HfZrO4 (P-4m2), +2.25% shear strain between [001] and [110]
functional: GGA-PBEsol
elastic strain energy: 0.515 meV/atom
shear stress τ: 0.677 GPa

FePt (#166), under biaxial strain of -3% in the (0001) plane
functional: MACE-MPA-0 (machine-learned potential)
remark: not the ground state
elastic strain energy: 28.43 meV/atom
mean in-plane stress σ_∥ (positive = tensile): -11.80 GPa

clinopyroxene GeMgO3, uniaxial strain ε = +1.5% along [001]
functional: rigid-ion Morse (force field)
elastic strain energy: -0.801 meV/atom
stress along the uniaxial loading direction (positive for tension): -2.211 GPa

AlGeInLa2Si (#44), uniaxial strain ε = -1.5% along [100]
functional: PET-OMat-S (machine-learned potential)
elastic strain energy: 1.161 meV/atom
stress along the uniaxial loading direction (positive for tension): -1.013 GPa

Ta2NbW3 (Cmmm), +1% biaxial strain in the (001) plane
functional: PET-OMAD-S (machine-learned potential)
elastic strain energy: 2.612 meV/atom
mean in-plane stress σ_∥ (positive = tensile): 2.541 GPa

Mn4O8Zn (#12), under biaxial strain of +0.8% in the (001) plane
functional: CHGNet 0.3.0 (machine-learned potential)
elastic strain energy: 0.950 meV/atom
mean in-plane stress σ_∥ (positive = tensile): 1.629 GPa

O6TiV3 (#146), under biaxial strain of -0.5% in the (0001) plane
functional: r²SCAN
remark: doubtful: it includes the strain energy of another functional's geometry
elastic strain energy: 4.498 meV/atom

alpha-IrNa2O3, under biaxial strain of -4.5% in the (001) plane
functional: SevenNet-0 (machine-learned potential)
elastic strain energy: 26.26 meV/atom
mean in-plane stress σ_∥ (positive = tensile): -7.962 GPa

PbSeSnTe (#123), under biaxial strain of -2% in the (001) plane
functional: GGA-PBEsol
elastic strain energy: 11.75 meV/atom
mean in-plane stress σ_∥ (positive = tensile): -3.184 GPa

TaNb3Si3Ge (Pm), +2.4% uniaxial strain along [001], other dimensions held
functional: PET-MAD-S 1.6 (machine-learned potential)
remark: doubtful: it relaxed to a cell whose proportions differ from the given one's by over 8%
elastic strain energy: 7.617 meV/atom
stress along the uniaxial loading direction (positive for tension): 6.283 GPa

ordered Ge0.375Si0.625 (#8), under biaxial strain of -1.5% in the (100) plane
functional: GGA-PBEsol
elastic strain energy: 5.188 meV/atom
mean in-plane stress σ_∥ (positive = tensile): -2.588 GPa

Al3P2As (P3m1), +0.75% uniaxial strain along [0001]
functional: SevenNet-0 (machine-learned potential)
elastic strain energy: 0.446 meV/atom
stress along the uniaxial loading direction (positive for tension): 0.877 GPa

BiCuOTe (#129), under biaxial strain of +1% in the (100) plane
functional: GGA-PBEsol
elastic strain energy: 1.305 meV/atom
mean in-plane stress σ_∥ (positive = tensile): 1.191 GPa

PbPt2S2Te (#115), under biaxial strain of +0.8% in the (100) plane
functional: GGA-PBE
elastic strain energy: 1.036 meV/atom
mean in-plane stress σ_∥ (positive = tensile): 0.866 GPa

CuRb5Se3 (#189), under biaxial strain of +1% in the (11-20) plane
functional: GGA-PBE
elastic strain energy: 0.428 meV/atom
mean in-plane stress σ_∥ (positive = tensile): 0.164 GPa

Al4GaInN6 (#8), under biaxial strain of +0.8% in the (100) plane
functional: PET-OMAD-S+D3(BJ) (machine-learned potential)
elastic strain energy: 1.475 meV/atom
mean in-plane stress σ_∥ (positive = tensile): 2.604 GPa

MgZnO2 (R-3m), +1.5% biaxial strain in the (0001) plane, other dimensions held
functional: rigid-ion Morse (force field)
elastic strain energy: 5.385 meV/atom
mean in-plane stress σ_∥ (positive = tensile): 5.982 GPa

Lu2O6ScY (#146), under biaxial strain of +1% in the (11-20) plane, other dimensions fixed
functional: r²SCAN
elastic strain energy: 2.022 meV/atom
mean in-plane stress σ_∥ (positive = tensile): 2.903 GPa

AgCuTa2O6 (R32), +1% uniaxial strain along [0001]
functional: r²SCAN
remark: doubtful: it includes the strain energy of another functional's geometry
elastic strain energy: 1.207 meV/atom

BN (#187), under biaxial strain of +1.6% in the (0001) plane
functional: GFN1-xTB (tight binding)
elastic strain energy: 15.17 meV/atom
mean in-plane stress σ_∥ (positive = tensile): 15.83 GPa

GaSSeTl (#187), uniaxial strain ε = +2% along [1-100]
functional: PBE+D3(BJ)
elastic strain energy: 1.861 meV/atom
stress along the uniaxial loading direction (positive for tension): 1.199 GPa

ILuPTl (#160), under biaxial strain of -2.4% in the (0001) plane
functional: PBE+D3(BJ)
elastic strain energy: 8.969 meV/atom
mean in-plane stress σ_∥ (positive = tensile): -2.051 GPa

ordered Ga0.4Al0.6As (#160), under biaxial strain of -1.5% in the (10-10) plane
functional: PET-OMat-S (machine-learned potential)
elastic strain energy: 4.761 meV/atom
mean in-plane stress σ_∥ (positive = tensile): -2.135 GPa

Bi2Te3, freestanding sheet, under an in-plane biaxial strain of +2%
functional: PBE+D3
elastic strain energy: 5.975 meV/atom
average in-plane stress σ_2D (+ tensile, − compressive): 1.367 N/m

ScNbH2 (Pmmm), +0.8% uniaxial strain along [100]
functional: MACE-MPA-0 (machine-learned potential)
elastic strain energy: 0.271 meV/atom
stress along the uniaxial loading direction (positive for tension): 0.934 GPa

Cu2GaInSe4 (#82), under biaxial strain of +2.4% in the (001) plane, other dimensions fixed
functional: GGA-PBE
remark: doubtful: it includes the strain energy of another functional's geometry
elastic strain energy: -16.67 meV/atom

TaNbFe4In2 (R-3m), +1.2% biaxial strain in the (0001) plane
functional: GGA-PBE
elastic strain energy: 4.448 meV/atom
mean in-plane stress σ_∥ (positive = tensile): 4.367 GPa

As2STe2 (#12), under biaxial strain of +2.4% in the (100) plane, other dimensions fixed
functional: PET-OMat-S+D3(BJ) (machine-learned potential)
elastic strain energy: 8.560 meV/atom
mean in-plane stress σ_∥ (positive = tensile): 2.094 GPa

ordered InP0.75As0.25 (#160), +2.25% shear deformation between [1-100] and [0001]
functional: CHGNet 0.3.0 (machine-learned potential)
elastic strain energy: 0.260 meV/atom
shear stress τ: 0.118 GPa

Ba2FeVO6 (Pmm2), -3% biaxial strain in the (100) plane
functional: PET-OMat-S (machine-learned potential)
elastic strain energy: 13.88 meV/atom
mean in-plane stress σ_∥ (positive = tensile): -6.101 GPa

AlCu4Ga3O8 (#164), under biaxial strain of +2.4% in the (0001) plane
functional: PET-OMAD-S (machine-learned potential)
elastic strain energy: 10.63 meV/atom
mean in-plane stress σ_∥ (positive = tensile): 6.355 GPa

AlGaO6Sc2 (#187), uniaxial strain ε = +2.4% along [11-20]
functional: MACE-MPA-0 (machine-learned potential)
elastic strain energy: 3.726 meV/atom
stress along the uniaxial loading direction (positive for tension): 4.428 GPa